Relaxed structures from a DFT study of the reaction C8H17S* + H2 → OctSH + H* at a full inhibitor layer of 1-octanethiol (bound by OctSH → C8H17S* + ½ H2; 6.1 per nm²) on bare Cu(111)

They can include metastable forms and reference structures, such as a clean host or a free molecule. Learned potentials proposed many of the starting structures, and made any amorphous part.

A slab (C72Cu108H155S9), relaxed in r2SCAN+rVV10 with the first 54 atoms held:
344
Lattice="13.0813 0 0 -6.5407 11.3288 0 0 0 35" pbc="T T F"
Cu 2.907 0 6
Cu 7.267 0 6
Cu 11.628 0 6
Cu 0.727 1.259 6
Cu 5.087 1.259 6
Cu 9.448 1.259 6
Cu -1.454 2.518 6
Cu 2.907 2.518 6
Cu 7.267 2.518 6
Cu 0.727 3.776 6
Cu 5.087 3.776 6
Cu 9.448 3.776 6
Cu -1.454 5.035 6
Cu 2.907 5.035 6
Cu 7.267 5.035 6
Cu -3.634 6.294 6
Cu 0.727 6.294 6
Cu 5.087 6.294 6
Cu -1.454 7.553 6
Cu 2.907 7.553 6
Cu 7.267 7.553 6
Cu -3.634 8.811 6
Cu 0.727 8.811 6
Cu 5.087 8.811 6
Cu -5.814 10.07 6
Cu -1.453 10.07 6
Cu 2.907 10.07 6
Cu 1.454 0 8.055
Cu 5.814 0 8.055
Cu 10.174 0 8.055
Cu -0.727 1.259 8.055
Cu 3.634 1.259 8.055
Cu 7.994 1.259 8.055
Cu 1.454 2.518 8.055
Cu 5.814 2.518 8.055
Cu 10.174 2.518 8.055
Cu -0.727 3.776 8.055
Cu 3.634 3.776 8.055
Cu 7.994 3.776 8.055
Cu -2.907 5.035 8.055
Cu 1.454 5.035 8.055
Cu 5.814 5.035 8.055
Cu -0.727 6.294 8.055
Cu 3.634 6.294 8.055
Cu 7.994 6.294 8.055
Cu -2.907 7.553 8.055
Cu 1.454 7.553 8.055
Cu 5.814 7.553 8.055
Cu -5.087 8.811 8.055
Cu -0.727 8.811 8.055
Cu 3.634 8.811 8.055
Cu -2.907 10.07 8.055
Cu 1.454 10.07 8.055
Cu 5.814 10.07 8.055
Cu 10.889 1.249 10.131
Cu 2.167 1.25 10.131
Cu 6.526 1.251 10.135
Cu -0.002 2.517 10.097
Cu 4.357 2.518 10.093
Cu 8.714 2.511 10.083
Cu 2.179 3.757 10.093
Cu 6.541 3.757 10.094
Cu 10.906 3.759 10.097
Cu -0.01 5.026 10.132
Cu 4.348 5.026 10.134
Cu 8.709 5.031 10.126
Cu -2.184 6.29 10.105
Cu 2.176 6.294 10.093
Cu 6.535 6.293 10.093
Cu -0.004 7.531 10.102
Cu 4.359 7.53 10.099
Cu 8.723 7.529 10.105
Cu -2.196 8.8 10.137
Cu 2.164 8.798 10.131
Cu 6.525 8.801 10.135
Cu -4.365 10.066 10.095
Cu -0.004 10.067 10.089
Cu 4.356 10.062 10.088
Cu -2.183 11.314 10.09
Cu 2.178 11.311 10.092
Cu 6.54 11.309 10.09
Cu 0.735 1.256 12.144
Cu 5.095 1.262 12.148
Cu 9.457 1.263 12.147
Cu 2.918 2.564 12.147
Cu 0.742 3.723 12.149
Cu 5.099 3.731 12.145
Cu 9.456 3.737 12.107
Cu 2.915 5.029 12.143
Cu 7.283 5.028 12.138
Cu 2.914 7.495 12.149
Cu 7.272 7.496 12.141
Cu 0.731 8.805 12.147
Cu -5.81 10.113 12.145
Cu -1.453 10.127 12.13
Cu 2.907 10.112 12.133
Cu -3.629 11.277 12.138
Cu 0.734 11.276 12.14
Cu 5.085 11.258 12.127
Cu -1.445 2.549 12.157
Cu 7.282 2.564 12.153
Cu -1.42 5.022 12.154
Cu -3.626 6.316 12.179
Cu 0.741 6.332 12.154
Cu 5.097 6.323 12.157
Cu -1.447 7.506 12.158
Cu -3.634 8.802 12.157
Cu 5.086 8.796 12.155
S 12.314 1.139 13.903
S 3.571 1.272 13.909
S 7.939 1.256 13.91
S 1.409 5.03 13.93
S 5.814 5.023 13.928
S -2.817 5.136 13.945
S 3.545 8.789 13.914
S 7.9 8.81 13.916
S -0.785 8.873 13.909
H 1.052 0.161 15.15
H 3.288 4.217 15.207
H 7.685 4.214 15.223
H 3.216 5.987 15.204
H 7.594 5.983 15.232
H -1.771 6.863 15.249
H 1.076 9.648 15.235
H 5.394 0.532 15.293
H 9.743 0.464 15.295
H 9.663 2.235 15.278
H 5.272 2.297 15.264
C 2.624 5.076 15.331
C 7.01 5.066 15.345
H -0.848 5.369 15.304
H 5.172 7.687 15.3
H -3.418 7.98 15.315
H 5.422 9.438 15.272
H -3.431 9.749 15.284
C 0.365 0.984 15.359
C 9.069 1.321 15.374
C 4.699 1.372 15.372
H 0.944 1.911 15.38
H -1.005 3.246 15.405
C -1.852 5.784 15.386
H 0.84 7.899 15.377
C 4.668 8.655 15.379
C -4.058 8.859 15.387
C 0.329 8.866 15.389
H -0.804 3.417 16.102
C -0.431 0.786 16.639
C 8.246 1.295 16.647
H 11.775 1.439 16.629
H 7.538 2.133 16.64
H 10.16 4.372 16.598
H -0.95 10.061 16.635
H 3.28 0.417 16.664
H 7.636 0.384 16.664
C 3.883 1.333 16.651
H 3.166 2.163 16.65
H 1.271 4.137 16.698
H 5.642 4.105 16.687
C 1.884 5.045 16.653
C 6.248 5.019 16.656
C -2.542 5.397 16.68
H 5.533 5.849 16.688
H 1.18 5.886 16.696
H 3.064 8.041 16.667
H 7.54 7.994 16.675
H -1.298 8.351 16.694
C 3.862 8.793 16.657
C -4.873 8.864 16.666
C -0.476 9.073 16.659
H -5.525 9.744 16.677
H 3.356 9.767 16.659
H 5.719 11.093 16.677
H -3.424 6.03 16.822
H 0.871 2.066 17.779
H 3.505 4.252 17.84
H -0.823 4.752 17.805
H 3.416 6.001 17.838
H 9.817 0.528 17.91
H 5.466 0.577 17.907
C 0.393 1.083 17.888
C 4.739 1.397 17.912
C 9.101 1.359 17.907
H 5.334 2.318 17.908
H 9.707 2.276 17.892
H 7.873 4.251 17.856
C 2.801 5.093 17.871
C 7.149 5.075 17.887
C -1.632 5.486 17.901
H 7.744 5.997 17.863
H -1.14 6.466 17.939
H 5.209 7.684 17.928
H -3.363 7.972 17.922
H 0.875 7.958 17.911
C 4.706 8.659 17.921
C -4.01 8.858 17.924
C 0.367 8.932 17.922
H 5.509 9.404 17.913
H -3.331 9.721 17.911
H 1.167 9.682 17.924
H 1.216 0.363 17.977
H 11.885 1.87 19.104
H 10.149 4.295 19.133
H 12.074 0.134 19.224
H 3.315 0.409 19.188
H 7.658 0.405 19.186
C -0.442 1.074 19.163
C 3.908 1.333 19.188
C 8.269 1.318 19.183
H 3.178 2.153 19.189
H 7.556 2.152 19.18
H 1.395 4.15 19.194
H 5.755 4.11 19.212
C 6.363 5.023 19.19
C 2.016 5.056 19.175
C -2.387 5.245 19.201
H 1.31 5.896 19.196
H 5.646 5.853 19.213
H 7.555 8.022 19.203
H 3.098 8.052 19.219
H -1.247 8.292 19.193
C 3.884 8.817 19.194
C -4.838 8.877 19.203
C -0.457 9.052 19.198
H -5.477 9.77 19.208
H 3.359 9.781 19.169
H -0.979 10.018 19.208
H -3.157 6.018 19.316
H 9.823 0.536 20.449
C 0.385 1.247 20.429
H 0.955 2.183 20.369
H 9.716 2.281 20.449
H 3.58 4.245 20.415
H 7.944 4.238 20.427
H -0.792 4.391 20.37
C 2.885 5.095 20.425
C 7.236 5.078 20.438
C -1.499 5.229 20.437
H 3.514 5.994 20.405
H 7.853 5.985 20.412
H 0.918 7.956 20.437
H 1.137 0.449 20.482
H 5.47 0.572 20.459
C 4.742 1.393 20.461
C 9.106 1.368 20.452
H 5.339 2.313 20.463
H -0.883 6.138 20.456
H 5.271 7.785 20.478
H -3.368 7.954 20.474
C 4.718 8.733 20.466
C -3.998 8.853 20.472
C 0.371 8.909 20.467
H 5.484 9.518 20.451
H -3.299 9.701 20.464
H 1.143 9.689 20.491
H 12.03 0.328 21.742
H 3.309 0.411 21.734
H 7.665 0.409 21.733
C -0.444 1.243 21.706
C 3.912 1.329 21.736
C 8.28 1.319 21.73
H -1.161 2.074 21.681
H 3.19 2.156 21.744
H 7.57 2.156 21.74
H 1.438 4.182 21.728
H 10.171 4.227 21.719
C -2.287 5.131 21.736
C 2.078 5.074 21.715
C 6.436 5.052 21.733
H 1.389 5.929 21.726
H 5.739 5.899 21.747
H -1.201 8.165 21.736
C -4.825 8.89 21.749
C 3.896 8.853 21.742
C -0.456 8.971 21.744
H 3.33 9.794 21.725
H 5.806 4.154 21.755
H -2.992 5.971 21.793
H 7.551 8.048 21.753
H 3.143 8.055 21.768
H -5.446 9.795 21.756
H -1.031 9.906 21.763
H 1.006 2.25 22.929
H -0.731 4.263 22.937
H 1.121 0.509 22.98
H 5.471 0.546 22.99
H 9.836 0.52 22.976
C 0.401 1.336 22.969
C 4.755 1.376 23.003
C 9.13 1.359 22.992
H 5.366 2.287 22.993
H 9.751 2.263 22.977
H 3.62 4.241 22.958
H 7.994 4.24 22.97
C -1.413 5.121 22.982
C 2.937 5.099 22.972
C 7.303 5.091 22.984
H -0.771 6.01 22.976
H 3.578 5.987 22.951
H 7.937 5.986 22.955
H -3.36 7.943 23.001
H 0.97 7.941 22.975
H 5.331 7.87 23.001
C -3.977 8.85 23.014
C 4.743 8.796 23.006
C 0.388 8.87 23.008
H 5.478 9.609 22.983
H -3.269 9.686 22.998
H 1.127 9.679 23.012
H 3.338 0.41 24.334
H 7.71 0.41 24.333
H 12.072 0.403 24.331
C -0.417 1.32 24.252
C 3.932 1.327 24.282
C 8.314 1.32 24.277
H -1.114 2.162 24.286
H 3.237 2.17 24.336
H 7.63 2.171 24.334
H 1.494 4.193 24.32
H 5.877 4.179 24.346
H 10.239 4.184 24.324
C -2.212 5.076 24.277
C 2.123 5.086 24.259
C 6.498 5.077 24.276
H 5.827 5.939 24.333
H 1.46 5.954 24.316
H -1.145 8.086 24.33
C -4.797 8.892 24.296
C -0.432 8.914 24.29
C 3.927 8.876 24.288
H 3.354 9.807 24.334
H -2.873 5.943 24.362
H 7.595 8.045 24.35
H 3.214 8.05 24.353
H -5.397 9.805 24.35
H -1.006 9.842 24.359
H 0.222 1.381 25.136
H 2.768 5.099 25.14
H 8.957 1.348 25.16
H 4.569 1.362 25.169
H -1.557 5.068 25.152
H 7.148 5.101 25.154
H 0.205 8.85 25.175
H 4.567 8.836 25.173
H -4.158 8.86 25.181

A slab (C72Cu108H155S9), relaxed in r2SCAN+rVV10 with the first 54 atoms held:
344
Lattice="13.0813 0 0 -6.5407 11.3288 0 0 0 35" pbc="T T F"
Cu 2.907 0 6
Cu 7.267 0 6
Cu 11.628 0 6
Cu 0.727 1.259 6
Cu 5.087 1.259 6
Cu 9.448 1.259 6
Cu -1.454 2.518 6
Cu 2.907 2.518 6
Cu 7.267 2.518 6
Cu 0.727 3.776 6
Cu 5.087 3.776 6
Cu 9.448 3.776 6
Cu -1.454 5.035 6
Cu 2.907 5.035 6
Cu 7.267 5.035 6
Cu -3.634 6.294 6
Cu 0.727 6.294 6
Cu 5.087 6.294 6
Cu -1.454 7.553 6
Cu 2.907 7.553 6
Cu 7.267 7.553 6
Cu -3.634 8.811 6
Cu 0.727 8.811 6
Cu 5.087 8.811 6
Cu -5.814 10.07 6
Cu -1.453 10.07 6
Cu 2.907 10.07 6
Cu 1.454 0 8.055
Cu 5.814 0 8.055
Cu 10.174 0 8.055
Cu -0.727 1.259 8.055
Cu 3.634 1.259 8.055
Cu 7.994 1.259 8.055
Cu 1.454 2.518 8.055
Cu 5.814 2.518 8.055
Cu 10.174 2.518 8.055
Cu -0.727 3.776 8.055
Cu 3.634 3.776 8.055
Cu 7.994 3.776 8.055
Cu -2.907 5.035 8.055
Cu 1.454 5.035 8.055
Cu 5.814 5.035 8.055
Cu -0.727 6.294 8.055
Cu 3.634 6.294 8.055
Cu 7.994 6.294 8.055
Cu -2.907 7.553 8.055
Cu 1.454 7.553 8.055
Cu 5.814 7.553 8.055
Cu -5.087 8.811 8.055
Cu -0.727 8.811 8.055
Cu 3.634 8.811 8.055
Cu -2.907 10.07 8.055
Cu 1.454 10.07 8.055
Cu 5.814 10.07 8.055
Cu 2.169 1.249 10.129
Cu 6.528 1.251 10.132
Cu 10.889 1.25 10.134
Cu -0.007 2.511 10.082
Cu 4.358 2.517 10.097
Cu 8.717 2.519 10.093
Cu 2.184 3.758 10.098
Cu 6.54 3.755 10.095
Cu 10.901 3.757 10.095
Cu -0.014 5.03 10.126
Cu 4.35 5.025 10.133
Cu 8.707 5.025 10.133
Cu -2.185 6.292 10.091
Cu 2.176 6.289 10.104
Cu 6.535 6.291 10.09
Cu 0.003 7.529 10.105
Cu 4.355 7.532 10.101
Cu 8.718 7.531 10.096
Cu -2.196 8.801 10.133
Cu 2.163 8.801 10.137
Cu 6.523 8.799 10.133
Cu -4.366 10.062 10.09
Cu -0.004 10.066 10.095
Cu 4.357 10.068 10.091
Cu -2.181 11.31 10.089
Cu 2.177 11.315 10.088
Cu 6.54 11.309 10.094
Cu 0.74 1.261 12.144
Cu 5.097 1.256 12.142
Cu 9.46 1.264 12.144
Cu 0.734 3.734 12.107
Cu 9.459 3.731 12.149
Cu -1.442 5.026 12.142
Cu 7.272 5.025 12.143
Cu -3.627 6.326 12.149
Cu -1.45 7.494 12.139
Cu 7.27 7.49 12.142
Cu -5.813 10.11 12.142
Cu -1.448 10.116 12.143
Cu 2.907 10.131 12.129
Cu -3.634 11.26 12.126
Cu 0.732 11.281 12.139
Cu 5.097 11.279 12.143
Cu 2.918 2.545 12.16
Cu -1.437 2.562 12.153
Cu 7.28 2.559 12.153
Cu 5.102 3.721 12.152
Cu 2.937 5.02 12.156
Cu 0.731 6.315 12.176
Cu 5.098 6.333 12.151
Cu 2.909 7.504 12.155
Cu -3.634 8.797 12.153
Cu 0.723 8.804 12.161
Cu 5.087 8.807 12.152
S 3.608 1.136 13.909
S 7.96 1.272 13.916
S 12.321 1.261 13.915
S 5.761 5.029 13.928
S 10.153 5.035 13.927
S 1.527 5.133 13.941
S -0.843 8.809 13.914
S 7.903 8.779 13.907
S 3.552 8.872 13.905
H 5.463 0.194 15.134
H 9.679 2.31 15.241
H -1.087 4.192 15.243
H 7.617 4.196 15.223
H -1.131 5.963 15.232
H 7.571 5.967 15.212
H 2.558 6.864 15.246
H 5.394 9.658 15.25
H 1.073 0.465 15.261
H 9.82 0.547 15.262
C 4.77 1.01 15.347
H 5.337 1.945 15.348
H 0.986 2.235 15.257
C 6.965 5.066 15.338
H 3.487 5.375 15.31
H -3.542 7.74 15.328
H 0.911 7.979 15.326
H -3.354 9.499 15.297
H 0.887 9.748 15.306
C 0.397 1.319 15.359
C 9.118 1.379 15.358
H 3.332 3.241 15.371
C -1.74 5.062 15.351
C 2.481 5.786 15.385
H 5.169 7.906 15.388
C -4.081 8.69 15.393
C 0.264 8.853 15.396
C 4.651 8.87 15.395
H 3.528 3.433 16.064
C 4.004 0.814 16.643
C -0.397 1.282 16.65
H 1.392 4.378 16.588
H -5.456 9.759 16.645
H 3.342 10.052 16.624
H 7.742 0.404 16.681
H 12.082 0.366 16.678
C 8.333 1.328 16.655
H 3.14 1.481 16.663
H -1.111 2.114 16.662
H 7.605 2.149 16.673
H 5.583 4.155 16.695
H 9.925 4.163 16.683
C -2.513 5.049 16.656
C 6.212 5.052 16.654
C 1.783 5.399 16.675
H -3.192 5.909 16.681
H 5.523 5.905 16.688
H -1.222 7.965 16.664
H 7.395 8.023 16.655
H 3.015 8.337 16.681
C -4.916 8.804 16.656
C -0.568 8.845 16.665
C 3.827 9.07 16.655
H -1.234 9.714 16.666
H -2.945 11.128 16.682
H 0.907 6.04 16.817
H 5.365 2.052 17.762
H 3.48 4.718 17.814
H 7.753 5.982 17.848
H 5.666 0.339 17.946
H 1.208 0.522 17.877
H 9.95 0.585 17.878
C 4.862 1.082 17.877
C 0.487 1.35 17.891
C 9.216 1.399 17.897
H 1.086 2.27 17.865
H 9.803 2.326 17.881
H -0.933 4.214 17.871
H 7.806 4.231 17.856
C -1.62 5.071 17.893
C 7.12 5.087 17.879
C 2.688 5.472 17.901
H -0.984 5.964 17.873
H 3.203 6.44 17.936
H -3.545 7.749 17.946
H 0.944 7.98 17.938
H 5.181 7.974 17.922
C -4.088 8.702 17.933
C 0.279 8.853 17.933
C 4.655 8.938 17.929
H -3.317 9.48 17.937
H 0.94 9.729 17.93
H 5.44 9.704 17.945
H 3.316 1.906 19.121
H 1.345 4.324 19.13
H 3.462 0.166 19.233
H 7.818 0.406 19.195
H 12.158 0.385 19.196
C 4.051 1.091 19.166
C -0.319 1.301 19.183
C 8.411 1.33 19.188
H -1.038 2.13 19.194
H 7.678 2.148 19.203
H 5.682 4.177 19.192
H 10.011 4.177 19.209
C -2.417 5.058 19.191
C 6.323 5.069 19.177
C 1.92 5.257 19.198
H -3.093 5.922 19.208
H 5.636 5.925 19.191
H -1.231 7.981 19.197
H 7.396 8.027 19.212
H 3.042 8.257 19.182
C -4.931 8.825 19.196
C -0.565 8.854 19.202
C 3.812 9.039 19.195
H -1.226 9.73 19.197
H -5.496 9.766 19.167
H 3.265 9.99 19.199
H 1.173 6.053 19.308
H 1.256 0.524 20.429
H 9.988 0.564 20.439
C 4.9 1.237 20.421
C 0.539 1.356 20.44
C 9.263 1.388 20.449
H 5.494 2.158 20.357
H 1.147 2.27 20.427
H 9.863 2.307 20.443
H -0.88 4.203 20.434
H 7.862 4.228 20.426
H 3.487 4.363 20.374
C -1.551 5.072 20.443
C 7.184 5.091 20.432
C 2.802 5.219 20.438
H -0.894 5.952 20.423
H 7.832 5.977 20.416
H 5.207 7.982 20.446
H 5.63 0.419 20.463
H 3.442 6.111 20.458
H -3.513 7.849 20.488
H 0.92 7.975 20.487
C -4.106 8.773 20.475
C 0.263 8.855 20.479
C 4.631 8.917 20.472
H -3.374 9.59 20.467
H 0.937 9.722 20.475
H 5.378 9.72 20.504
H 3.454 0.352 21.746
H 7.836 0.414 21.732
H 12.192 0.398 21.735
C -0.273 1.307 21.727
C 4.083 1.252 21.706
C 8.445 1.327 21.732
H -0.984 2.144 21.742
H 3.384 2.099 21.686
H 7.728 2.159 21.746
H 5.712 4.206 21.728
H 1.361 4.255 21.716
C -2.356 5.078 21.735
C 2.007 5.142 21.734
C 6.369 5.086 21.718
H -3.019 5.953 21.747
H 5.698 5.954 21.727
H 3.077 8.122 21.734
C -4.938 8.855 21.747
C 3.795 8.953 21.744
H -5.542 9.772 21.73
H 10.058 4.207 21.755
H 1.325 6.001 21.79
H -1.249 8.004 21.756
H 7.424 8.027 21.769
C -0.573 8.869 21.751
H -1.223 9.754 21.75
H 3.188 9.868 21.759
H 5.566 2.221 22.921
H 3.546 4.243 22.933
H 1.282 0.5 22.969
H 5.634 0.478 22.972
H 10 0.527 22.98
C 0.585 1.346 22.984
C 4.937 1.324 22.964
C 9.297 1.367 22.994
H 1.214 2.244 22.961
H 9.919 2.27 22.978
H -0.827 4.211 22.97
H 7.895 4.225 22.961
C -1.492 5.082 22.989
C 2.879 5.112 22.982
C 7.225 5.093 22.978
H -0.832 5.957 22.968
H 3.536 5.99 22.981
H 7.88 5.971 22.963
H -3.471 7.925 23.009
H 0.919 7.977 23.012
H 5.248 7.971 22.983
C -4.092 8.829 23.013
C 0.272 8.863 23.018
C 4.637 8.881 23.011
H -3.387 9.669 22.989
H 0.953 9.722 22.999
H 5.35 9.713 23.014
H 3.505 0.431 24.33
H 7.867 0.427 24.331
H 12.237 0.422 24.333
C -0.226 1.322 24.272
C 4.123 1.33 24.25
C 8.478 1.333 24.277
H -0.899 2.182 24.33
H 3.45 2.192 24.288
H 7.798 2.187 24.333
H 1.436 4.189 24.319
H 5.77 4.198 24.32
H 10.138 4.199 24.343
C -2.301 5.082 24.279
C 2.078 5.073 24.276
C 6.408 5.084 24.263
H -2.951 5.96 24.338
H 5.754 5.959 24.321
H 3.126 8.057 24.335
C -4.91 8.883 24.295
C -0.55 8.887 24.299
C 3.815 8.905 24.292
H -5.515 9.793 24.339
H -1.179 9.78 24.347
H 1.427 5.949 24.363
H -1.211 8.018 24.359
H 7.487 8.032 24.362
H 3.215 9.818 24.358
H 4.767 1.371 25.131
H 7.052 5.091 25.146
H 0.42 1.343 25.152
H 9.119 1.356 25.161
H -1.652 5.088 25.158
H 2.731 5.055 25.151
H -4.269 8.866 25.179
H 0.09 8.882 25.184
H 4.454 8.861 25.177
